Simulation summary

tetragonal Ni7Al in I4/mmm, tetragonal, (100) slab, 3.5 Å thick
functional: HSE06
remark: doubtful: the cells may be in different spin or electronic states, so their differences needn't come from the stated change
density of states within about 0.2 eV of the Fermi level: 0.288 states/eV per atom
spin polarisation near the Fermi level: -12.79 %
largest spin moment on one atom: 0.937 μB

CoNiPtCu4 in C2/c
functional: PBEsol+DMFT
largest lasting moment of a d shell in the paramagnet: 1.443 μB
largest instantaneous moment of a d shell: 1.781 μB
mass enhancement of the quasiparticles: 4.465

rhombohedral Mg2Rh3Ge2 in R-3m, rhombohedral, (10-11) slab, 7.2 Å thick
functional: WC
remark: doubtful: it includes the strain energy of another functional's geometry
surface energy: 1.8 J/m²

tetragonal K4OBr2 in I4/mmm, tetragonal, (100) slab, 10.2 Å thick
functional: r²SCAN+D4
surface energy: 0.2 J/m²